Simulation summary

According to DFT-PBE, Ge3Si3N8 (C2) (remark: doubtful: it includes the strain energy of another functional's geometry) has a formation enthalpy of -0.41 eV atom⁻¹.